First-principles data

α-cristobalite SiO2(101) (Si-H coverage 4.9 nm⁻²), reaction Si-H* + MoCl5 → Si-MoCl4* + HCl, 1.63 nm² supercell; HSE06-D3(BJ)//r2SCAN+rVV10 (remark: not checked against measurements); reaction energy (from the separated reactants to the adsorbed products) -0.20 eV; reaction energy (from the separated reactants to the separated products) 0.09 eV; desorption energy of the gaseous product 0.30 eV